| formula | space group | system | theory | result |
|---|---|---|---|---|
| Pd2CrSe6 | C2/m | - | r2SCAN+rVV10 | Φ_monolayer 5.77 eV; monolayer total magnetic moment 2.69 μB per formula unit; vertical distance between the top and bottom atoms of a layer 2.94 Å; layer-to-layer distance in the crystal 5.49 Å; minimum interatomic separation between neighbouring layers 3.11 Å |
| CaZrGeO5 | P-1 | point defect La_Ca, at the allowed chemical potentials that minimize its formation energy | r2SCAN with HSE06 band edges | formation energy (E_F = E_g/2) -0.46 eV |